iron thallium telluride (Fe3TlTe3) [P63/m], +2.4% [0001] uniaxial strain, lateral dimensions fixed / PBE / mean distance to the nearest neighbour 2.706 Å / shortest distance from Fe to its first shell of neighbours 2.484 Å / longest distance from Fe to its first shell of neighbours 2.717 Å
ordered Ge0.5Si2.5N4 [Pm], +2% biaxial strain in (001), no Poisson relaxation / r2SCAN / mean distance to the nearest neighbour 1.755 Å / shortest distance from N to its first shell of neighbours 1.725 Å / longest distance from N to its first shell of neighbours 1.854 Å
LaIr5 intermetallic [P6/mmm], keeping the LaCu5 lattice / r2SCAN / mean distance to the nearest neighbour 2.596 Å / mean distance from the Ir site to its first shell of neighbours 2.539 Å
Fe3Co2Ni intermetallic [Cmmm], +3% biaxial strain in (001), no Poisson relaxation / PBE / mean distance to the nearest neighbour 2.502 Å / shortest distance from Ni to its first shell of neighbours 2.512 Å / longest distance from Ni to its first shell of neighbours 3.022 Å
ReSSe [P-6m2], keeping the WSSe lattice / PBE+D3(BJ) / mean distance to the nearest neighbour 2.465 Å / mean distance from the Re site to its 6 nearest neighbours 2.465 Å
AgPdAl2 intermetallic [Fm-3m], keeping the LiPdAl2 lattice / PBE / mean distance to the nearest neighbour 2.643 Å / mean distance from the Ag site to its 8 nearest neighbours 2.643 Å
ordered Cd0.5Zn0.5O [P3m1], +2.25% biaxial strain in (0001), no Poisson relaxation / PBE / mean distance to the nearest neighbour 2.071 Å / shortest distance from Zn to its first shell of neighbours 1.989 Å / longest distance from Zn to its first shell of neighbours 2.105 Å
CuPt intermetallic [P4/mmm], sheared by +2.25% between the [100] and [001] axes / r2SCAN / mean distance to the nearest neighbour 2.559 Å / shortest distance from Pt to its first shell of neighbours 2.612 Å / longest distance from Pt to its first shell of neighbours 2.849 Å